HSE06 ΔSCF on r2SCAN geometries gives an O atom (neighbours In at 2.07 Å (which has 5 O), In at 2.11 Å (5 O), In at 2.15 Å (6 O); 2.51 Å from the defect) at an O vacancy holding one H (charge -1; as H on metal; the missing O was bonded to 1 In, 1 Ga and 2 Zn; nearest metals Ga at 1.7 Å, Zn at 1.9 Å, In at 2.4 Å, Zn at 2.5 Å and Ga at 3.5 Å) in melt-quenched amorphous InGaZnO4 (quench rate 3 K/ps) (remark: not checked against measurements; a learned potential made the glass; it may ionize in a larger cell; metals trap two of the electrons, and in HSE06 such forms are almost never as stable as charge +1; without the cell's charged background, about 0.2 eV higher per unit of positive charge) an O 1s core-level binding energy shift relative to the O average in the defect-free film of -0.44 eV.

r2SCAN ΔSCF predicts that an O atom (bonded to 1 B at 1.42 Å, 1 Ti at 2.06 Å and 1 Hf at 2.12 Å; bonded to the added B; 1.9 Å into the amorphous HfO2 from the electrode's outer plane) at interstitial B (2.4 Å into the amorphous HfO2 from the electrode's outer plane) in a stack of amorphous HfO2 between TiN(001) electrodes with 5.2 more O per nm² (remark: atoms' shifts narrowly missed their lab check; one small model of the interface; the stack has a lower, rebuilt form; includes a wider rearrangement of the stack; the shift's zero is unsure by a few tenths of an eV) has an O 1s CLS vs. the mean BE 3–5.5 Å from the metal in defect-free a-HfO2 of 1.64 eV.

LAK ΔSCF on r2SCAN geometries gives an O atom (neighbours Ga at 1.86 Å (which has 4 O), Ga at 1.87 Å (5 O), Ga at 1.93 Å (5 O)) in amorphous Ga2O3 (defect-free, quenched sample 4) (remark: not checked against measurements; a learned potential made the glass) an O 1s core-level binding energy shift relative to the O average in the defect-free film of 0.11 eV.

r2SCAN ΔSCF predicts that an O atom (neighbours In at 2.07 Å (which has 5 O), In at 2.09 Å (4 O), In at 2.20 Å (6 O); 2.55 Å from the defect) at an O vacancy holding one H (charge +1; as H on metal; the missing O was bonded to 3 In; nearest metals In at 2.1 Å, In at 2.2 Å, In at 2.4 Å, In at 3.1 Å and In at 3.2 Å) in amorphous In-Ga-Zn oxide (In:Ga:Zn = 4:2:3) (remark: not checked against measurements; a learned potential made the glass; without the cell's charged background, about 0.2 eV higher per unit of positive charge) has an O 1s core-level binding energy shift relative to the O average in the defect-free film of -0.14 eV.

HSE06 ΔSCF predicts that an O atom (bonded to 2 Si at 1.61 to 1.67 Å with an angle of 139°; 3.3 Å from the defect's centre; 0.7 Å into the amorphous SiO2 from the Si/SiO2 interface at the channel's upper face) at a Si dangling bond (backed by three Si, a centre of the Pb family) (charge 0; spin moment 1 μB; 0.8 Å into the Si from the Si/SiO2 interface at the channel's upper face) in a stack of HfO2/SiO2/(110) Si heterostructure (remark: atoms' shifts narrowly missed their lab check; one small model of the interface; the mean of any spin-split line) has an O 1s BE shift vs. the mean BE inside defect-free a-SiO2 on the channel's top surface of -0.42 eV.

PBEsol ΔSCF on HSE06+D3(BJ) geometries gives an O atom (bonded to 3 Al at 1.76 to 1.84 Å; 1.9 Å into the amorphous Al2O3 from the interface) in a stack of monolayer MoS2 capped with amorphous Al2O3 (remark: atoms' shifts narrowly missed their lab check; one small model of the interface) a ΔBE(O 1s) vs. the amorphous Al2O3 interior mean of 0.17 eV, an O 1s XPS shift (initial-state part, referenced to the average peak position inside the amorphous Al2O3 film) of 0.21 eV and a final-state contribution to the O 1s core-level shift relative to the mean line inside the amorphous Al2O3 of -0.04 eV.

r2SCAN ΔSCF on HSE06 geometries gives an O atom (bonded to 1 H at 0.98 Å and 2 Al at 1.82 to 1.91 Å; bonded to the added H; 1.8 Å into the amorphous Al2O3 from the interface) at an O vacancy with added 2 H (charge +4; 1.6 Å into the amorphous Al2O3 from the interface) in a stack of Al2O3 on InGaZn4O7 (both amorphous) (remark: atoms' shifts narrowly missed their lab check; one small model of the interface; includes a wider rearrangement of the stack; atoms move off their sites; the passivant doesn't stay bonded at the defect; includes this model's interface dipole) an EB − ⟨EB⟩ for O 1s (average taken inside the amorphous InGaZn4O7 without the defect) of 3.71 eV.

PBEsol ΔSCF on r2SCAN geometries predicts that a mercury substitutional on indium (Hg(In)) in bixbyite In2O3 (#206) (charge -1, on the In site with 6 O at 2.13 to 2.23 Å, atom: O with 3 In at 2.09 to 2.17 Å and 1 Hg at 2.41 Å, 2.4 Å from the defect) (remark: such values missed their lab check) has an O 1s BE shift vs. pristine crystal of -0.66 eV.

PBEsol ΔSCF on HSE06 geometries predicts that an O atom (bonded to 3 Si at 1.77 to 1.81 Å; 4.0 Å from the defect's centre; 4.0 Å into the amorphous SiO2 from the interface) at an O vacancy (charge +2; 3.5 Å into the amorphous SiO2 from the interface) in a stack of m-HfO2(001)/a-SiO2 heterostructure (remark: atoms' shifts narrowly missed their lab check; one small model of the interface; includes a wider rearrangement of the stack; atoms move off their sites; not converged with the cell's size) has an O 1s CLS vs. the same atom with the defect absent of 2.32 eV and a contribution of initial-state effects to the oxygen 1s XPS shift compared with the same atom without the defect of 2.60 eV.

PBEsol ΔSCF on HSE06 geometries predicts that an O atom (bonded to 2 Si at 1.62 to 1.65 Å with an angle of 134°; 3.0 Å from the defect's centre; 1.4 Å into the amorphous SiO2 from the interface) at a Si dangling bond (backed by two Si and one Ge, a centre of the Pb family) with B in place of the Si (charge 0; 1.2 Å into the Si0.5Ge0.5 from the interface) in a stack of SiO2 on Si0.5Ge0.5(001) strained to Si (remark: atoms' shifts narrowly missed their lab check; one small model of the interface; the alloy is an ordered stand-in) has an O 1s CLS vs. the same atom with the defect absent of -0.07 eV, a contribution of initial-state effects to the oxygen 1s XPS shift compared with the same atom without the defect of -0.06 eV and a final-state contribution to the O 1s core-level shift relative to the same atom without the defect of -0.01 eV.

PBEsol ΔSCF on HSE06 geometries predicts that an O atom (bonded to 2 Si at 1.65 to 1.75 Å with an angle of 142°; 2.5 Å from the defect's centre; 2.1 Å into the Si from the interface) at a regular Si-Si bond with added H (charge -1; 1.6 Å into the Si from the interface) in a stack of SiO2 on Si(001) (model 2) (remark: atoms' shifts narrowly missed their lab check; one small model of the interface) has an O 1s CLS vs. the same atom with the defect absent of -1.03 eV, a contribution of initial-state effects to the oxygen 1s XPS shift compared with the same atom without the defect of -0.94 eV and a final-state contribution to the O 1s core-level shift relative to the same atom without the defect of -0.09 eV.

PBEsol ΔSCF on HSE06 geometries gives an O atom (bonded to 2 Si at 1.59 to 1.63 Å with an angle of 158°; 2.9 Å from the defect's centre; 1.8 Å into the amorphous SiO2 from the interface) at an O vacancy with added Cl (charge +1; 0.6 Å into the amorphous InGaZnO4 from the interface) in a stack of amorphous SiO2 on amorphous InGaZnO4 (remark: atoms' shifts narrowly missed their lab check; one small model of the interface; includes a wider rearrangement of the stack) an O 1s CLS vs. the same atom with the defect absent of 0.49 eV, a contribution of initial-state effects to the oxygen 1s XPS shift compared with the same atom without the defect of 0.51 eV and a final-state contribution to the O 1s core-level shift relative to the same atom without the defect of -0.02 eV.

r2SCAN ΔSCF on HSE06 geometries predicts that an O atom (bonded to 3 Hf at 2.08 to 2.16 Å; 4.3 Å into the amorphous HfO2 from the SiO2/HfO2 interface nearest the channel's upper face) in a stack of HfO2/SiO2/Si0.75Ge0.25(001) (channel strained to Si) (remark: atoms' shifts narrowly missed their lab check; one small model of the interface; the alloy is an ordered stand-in; a final state kept from drawing electrons into an empty level; includes this model's interface dipole) has a ΔEB(O 1s) relative to the average inside the amorphous SiO2 on the upper channel face of -1.67 eV.

PBEsol ΔSCF on r2SCAN+rVV10 geometries gives an O atom (bonded to Si and Ti of the surface; one of 2 alike) of reacted O3 (split into 3 × O (on Si and Ti)) on TiSi2(001) (Strukturbericht C54, clean surface) (adsorbate coverage of 0.64 per nm²) (remark: not checked against measurements; the thin slab distorts; the surface is metastable, as it has a lower form; other products may be lower) an O 1s core-level shift vs. O-bonded O in gaseous O3 (adsorbate-free surface work function added to the binding energy) of -7.55 eV.

HSE06 ΔSCF on r2SCAN geometries gives an O atom (of a hydroxyl; neighbours In at 2.10 Å (which has 5 O), In at 2.17 Å (5 O), In at 2.27 Å (6 O); H at 0.997 Å; 1.0 Å from the defect) at interstitial H (charge +1; as a hydroxyl; nearest metals In at 2.4 Å, In at 2.5 Å, Ga at 2.6 Å, In at 2.8 Å and In at 3.0 Å) in amorphous In-Ga-Zn oxide (In:Ga:Zn = 2:1:1) (remark: a learned potential made the glass; without the cell's charged background, about 0.2 eV higher per unit of positive charge) an O 1s core-level binding energy shift relative to the O average in the defect-free film of 1.84 eV.

LAK ΔSCF on r2SCAN geometries predicts that an O atom (of a hydroxyl; neighbours Zn at 2.03 Å (which has 4 O), In at 2.14 Å (6 O), In at 2.44 Å (6 O); H at 0.973 Å; 0.97 Å from the defect) at interstitial H (charge +1; as a hydroxyl; nearest metals Zn at 2.4 Å, In at 2.6 Å, In at 2.6 Å, Ga at 2.9 Å and Ga at 3.0 Å) in non-crystalline In–Ga–Zn oxide with [In]:[Ga]:[Zn] = 1:2:1 (remark: a learned potential made the glass; without the cell's charged background, about 0.2 eV higher per unit of positive charge) has an O 1s core-level binding energy shift relative to the O average in the defect-free film of 1.13 eV.

HSE06 ΔSCF on r2SCAN geometries predicts that C on Si's site next to interstitial Li in α-quartz SiO2 (P3221) (charge +1, atom: O with 1 C at 1.43 Å, 1 Si at 1.68 Å and 1 Li at 1.95 Å, 1.4 Å from the defect) (remark: such values missed their lab check) has an O 1s BE shift vs. pristine crystal of 1.70 eV.

r2SCAN ΔSCF gives an O atom (neighbours Ga at 1.87 Å (which has 3 O), Ga at 2.00 Å (5 O), Ga at 2.01 Å (5 O), In at 2.42 Å (6 O); 2.38 Å from the defect) at an O vacancy holding one H (charge +1; as H on metal; the missing O was bonded to 3 Ga; nearest metals Ga at 1.7 Å, Ga at 2.0 Å, Ga at 2.2 Å, Ga at 3.5 Å and Ga at 3.5 Å) in non-crystalline In–Ga–Zn oxide with [In]:[Ga]:[Zn] = 1:3:2 (remark: not checked against measurements; a learned potential made the glass; without the cell's charged background, about 0.2 eV higher per unit of positive charge) an O 1s core-level binding energy shift relative to the O average in the defect-free film of 1.13 eV.

HSE06 ΔSCF on r2SCAN geometries gives an O atom (of a hydroxyl; neighbours In at 2.16 Å (which has 5 O), In at 2.18 Å (5 O); H at 0.982 Å; 0.98 Å from the defect) at an O vacancy holding two H (charge +2; as one H on metal and a hydroxyl; the missing O was bonded to 3 In and 1 Ga; nearest metals In at 2.2 Å, In at 2.2 Å, In at 2.3 Å, Ga at 2.4 Å and In at 3.1 Å) in non-crystalline In–Ga–Zn oxide with [In]:[Ga]:[Zn] = 4:1:1 (remark: a learned potential made the glass; without the cell's charged background, about 0.2 eV higher per unit of positive charge) an O 1s core-level binding energy shift relative to the O average in the defect-free film of 1.24 eV.

r2SCAN ΔSCF predicts that the O atom (of those within 4 Å) whose 1s level changes most at interstitial H (charge -1) in non-crystalline In–Ga–Zn oxide with [In]:[Ga]:[Zn] = 5:1:6 (remark: not checked against measurements; a learned potential made the glass; without the cell's charged background, about 0.2 eV higher per unit of positive charge; some sites include a lasting rearrangement of the glass; most sites probably have a lower form) has a mean O 1s binding energy of 16 sites minus that of all O atoms in the defect-free film of -0.13 eV, an O 1s BE shift vs. the defect-free film's O mean (lowest of 16 sites) of -0.78 eV, an O 1s core-level shift (CLS) from the mean O 1s BE of the defect-free film, maximum across 16 sites of 0.65 eV, an O 1s core-level binding energy shift relative to the O average in the defect-free film, averaged over the 3 sites bonded to 2 In and 2 Zn of -0.28 eV and an O 1s core-level binding energy shift relative to the O average in the defect-free film, averaged over the 3 sites bonded to 1 In and 3 Zn of -0.20 eV.

r2SCAN ΔSCF on r2SCAN+rVV10 geometries gives an O atom (in C4H10AlO; bonded to C and Al, and to Ru of the surface) of reacted AlMe2(OiPr) (split into C4H10AlO (on Ru) and CH4 (with H from the slab, with no bond to the surface)) on Ru(0001) fully covered with fcc-site H (adsorbate coverage of 0.99 per nm²) (remark: not checked against measurements; other products may be lower) a core-level O 1s binding-energy shift (relative to O bonded to C and Al in gaseous AlMe2(OiPr), after adding the adsorbate-free surface's work function) of -1.09 eV, an initial-state part of the O 1s shift (relative to O bonded to C and Al in gaseous AlMe2(OiPr), after adding the adsorbate-free surface's work function) of 1.48 eV and a final-state (screening) part of the O 1s shift (relative to O bonded to C and Al in gaseous AlMe2(OiPr), after adding the adsorbate-free surface's work function) of -2.57 eV.

HSE06 ΔSCF gives an O atom (bonded to 3 Al at 1.77 to 1.83 Å; 4.8 Å into the amorphous Al2O3 from the interface at the C face (000-1) of 4H-SiC) in a stack of Al2O3 on a 4H-SiC(0001) substrate (remark: atoms' shifts narrowly missed their lab check; one small model of the interface) a ΔBE(O 1s) vs. the amorphous Al2O3 interior mean of 0.66 eV.

PBEsol ΔSCF on r2SCAN+rVV10 geometries predicts that an O atom (in HMoO3; bonded to H and Mo) of the adsorbed product of the step O-MoO2Cl* + H2O → O-MoO2(OH)* + HCl (earlier: MoO2Cl2 binds at O-H and loses Cl as HCl) on hydroxylated m-HfO2(-111) with terminal and bridging OH coverages of 2.3 and 2.3 nm⁻² (adsorbate coverage of 0.76 per nm²) (remark: not checked against measurements; the product may have lower forms) has an EB(O 1s) − EB(O 1s, O bonded to Mo in MoO2Cl2 gas) of -1.00 eV.

r2SCAN ΔSCF on HSE06 geometries predicts that an O atom (bonded to 2 Si at 1.61 to 1.63 Å with an angle of 144°; 5.6 Å into the amorphous SiO2 from the interface) in a stack of SiO2 over Si3N4 (remark: atoms' shifts narrowly missed their lab check; one small model of the interface) has a ΔBE(O 1s) vs. the amorphous SiO2 interior mean of -0.02 eV.

HSE06 ΔSCF on r2SCAN geometries predicts that an O atom (neighbours In at 2.00 Å (which has 6 O), In at 2.10 Å (6 O), In at 2.10 Å (5 O); 3.4 Å from the defect) at an O vacancy (charge 0; the missing O was bonded to 2 In and 2 Zn; nearest metals Zn at 1.6 Å, In at 1.7 Å, In at 2.4 Å, Zn at 2.4 Å and Zn at 3.7 Å) in non-crystalline In–Ga–Zn oxide with [In]:[Ga]:[Zn] = 2:1:3 (remark: not checked against measurements; a learned potential made the glass) has an O 1s core-level binding energy shift relative to the O average in the defect-free film of -0.58 eV.

r2SCAN ΔSCF predicts that an O atom (neighbours Zn at 1.97 Å (which has 3 O), In at 2.08 Å (5 O), In at 2.11 Å (5 O), Zn at 2.30 Å (5 O); 2.43 Å from the defect) at an O vacancy holding one H (charge +1; as H on metal; the missing O was bonded to 1 In and 3 Zn; nearest metals Zn at 1.9 Å, Zn at 2.0 Å, Zn at 2.1 Å, Zn at 2.7 Å and In at 3.0 Å) in indium zinc oxide (amorphous, 1 In per 1 Zn) (remark: not checked against measurements; a learned potential made the glass; includes a lasting rearrangement of the glass; without the cell's charged background, about 0.2 eV higher per unit of positive charge) has an O 1s core-level binding energy shift relative to the O average in the defect-free film of 0.32 eV.

LAK ΔSCF on r2SCAN geometries predicts that a random atom in amorphous In-Ga-Zn oxide (In:Ga:Zn = 3:1:1) (defect-free) (remark: not checked against measurements; a learned potential made the glass) has a mean O 1s binding energy of 32 sites minus that of all O atoms in the defect-free film of 0.01 eV, an O 1s BE shift vs. the defect-free film's O mean (lowest of 32 sites) of -0.73 eV, an O 1s core-level shift (CLS) from the mean O 1s BE of the defect-free film, maximum across 32 sites of 0.95 eV, an O 1s XPS BE shift variability between sites (1 SD, n = 32) of 0.40 eV, an O 1s core-level binding energy shift relative to the O average in the defect-free film, averaged over the 8 sites bonded to 2 In and 1 Ga of -0.02 eV and an avg. ΔBE(O 1s) (3 sites bonded to 2 In + 1 Ga + 1 Zn, vs. mean O BE of the defect-free film) of 0.26 eV.

RPBE ΔSCF on r2SCAN+rVV10 geometries gives an O atom (bonded to Ru) of intact adsorbed RuO4 on bare Mo(110) slab (adsorbate coverage of 0.89 per nm²) (remark: not checked against measurements; partly dissociated, with a bond stretched by over 18%; at best metastable, as a reacted form is lower; a charge-transfer final state, so the main line may lie higher) an O 1s binding energy shift relative to O bonded to Ru in gas-phase RuO4 (work function of the adsorbate-free surface added) of -4.68 eV.

PBEsol ΔSCF on r2SCAN+rVV10 geometries predicts that an O atom (bonded to C and Si, and to Al of the surface) of intact adsorbed SiMe3(OMe) on bare α-Al2O3 (0001) substrate (adsorbate coverage of 0.73 per nm²) (remark: not checked against measurements; at best metastable, as a reacted form is lower) has a core-level O 1s binding-energy shift (relative to O bonded to C and Si in gaseous SiMe3(OMe)) of 1.23 eV.

HSE06 ΔSCF on r2SCAN geometries gives an O atom (neighbours Zn at 1.96 Å (which has 4 O), In at 2.05 Å (5 O), Zn at 2.09 Å (5 O), Zn at 2.27 Å (4 O); 2.55 Å from the defect) at interstitial H (charge -1; as H on metal; nearest metals Zn at 1.6 Å, Zn at 1.7 Å, Ga at 2.3 Å, Zn at 2.8 Å and In at 3.1 Å) in non-crystalline In–Ga–Zn oxide with [In]:[Ga]:[Zn] = 1:3:6 (remark: not checked against measurements; a learned potential made the glass; usually not the lowest form at this charge; without the cell's charged background, about 0.2 eV higher per unit of positive charge) an O 1s core-level binding energy shift relative to the O average in the defect-free film of -0.31 eV.

r2SCAN ΔSCF predicts that the O atom (of those within 4 Å) whose 1s level changes most at an O vacancy holding one H (charge +1) in indium gallium oxide (amorphous, 3 In per 1 Ga) (remark: not checked against measurements; a learned potential made the glass; without the cell's charged background, about 0.2 eV higher per unit of positive charge; some sites include a lasting rearrangement of the glass) has a mean O 1s binding energy of 12 sites minus that of all O atoms in the defect-free film of 0.05 eV, an O 1s BE shift vs. the defect-free film's O mean (lowest of 12 sites) of -0.53 eV, an O 1s core-level shift (CLS) from the mean O 1s BE of the defect-free film, maximum across 12 sites of 0.58 eV, an O 1s core-level binding energy shift relative to the O average in the defect-free film, averaged over the 3 sites bonded to 2 In and 1 Ga of -0.06 eV and an O 1s XPS binding-energy shift from the element's average in the defect-free film (mean over the 4 sites 4-fold coordinated by In) of -0.13 eV.

r2SCAN ΔSCF on HSE06+D3(BJ) geometries predicts that an O atom (bonded to 1 S at 1.57 Å and 1 Si at 1.69 Å with an angle of 148°; 0.0 Å from the defect's centre; 0.3 Å into the amorphous SiO2 from the interface) at an O dangling bond (backed by one Si) (charge +1; 0.3 Å into the amorphous SiO2 from the interface) in a stack of monolayer MoS2 capped with amorphous SiO2 (remark: atoms' shifts narrowly missed their lab check; one small model of the interface; atoms move off their sites) has an EB − ⟨EB⟩ for O 1s (average taken inside the amorphous SiO2 without the defect) of 0.73 eV.